Computed values

Compound & Space group & System & Theory & Remark & Result \\
\hline
FrLuO2 & P63/mmc & neutral Lu vacancy, 32-atom cell & DD-r2SCANH & doubtful: the cell's symmetry or starting geometry may have kept it from a lower structure & calculated largest energy gap near the Fermi level 2.720 eV; calculated energy gap between occupied and unoccupied states 0.000 eV; net spin magnetisation per cell 3 μB; maximum local spin moment 0.455 μB \\
LaRh₂P₂ & I4/mmm, tetragonal & (100) facet, 8.3 Å thick layer & PBEsol & - & work function 4.10 eV \\
Ti2SnN & P63/mmc & neutral N vacancy, 32-atom cell & r2SCAN & - & near-Fermi-level density of states (DOS, window half-width ≈ 0.4 eV) 0.649 states/eV per atom \\
Y₃N₂ & R-3m, rhombohedral & neutral interstitial carbon atom, 35-atom supercell, N-rich conditions & PET-OMat-S (machine-learned potential) & - & E_form -0.45 eV \\
TaSn & P213 & (001) surface, 13.5 Å film & optB88-vdW & - & surface energy 1.23 J m-2 \\
CrTi₂NbN₄ & P2/m, monoclinic & - & r2SCAN-L & - & near-Fermi-level density of states (DOS, window half-width ≈ 0.4 eV) 0.518 states/eV per atom; spin polarisation of the electronic states near the Fermi level 10.59 %; maximum local spin moment 2.321 μB \\
TiAuAl & - & (11-20) film, about 11 Å thick, with In for the outermost Al & v2-sregTM & - & near-Fermi-level density of states (DOS, window half-width ≈ 0.2 eV) 1.006 states/eV per atom \\
VWGeSi₃ & P4mm, tetragonal & (110) facet, 9.0 Å thick layer & r2SCAN+SOC & doubtful: it includes the strain energy of another functional's geometry & surface energy 2.15 J m-2 \\